Computed values

tetragonal zirconium(IV) oxide by GGA-PBEsol (remark: doubtful) => mean Grüneisen parameter at 300 K 2.163
PtCd3 (No. 123) by GGA-PBEsol (remark: doubtful: two programs disagree under PBEsol) => mean Grüneisen parameter at 300 K 2.485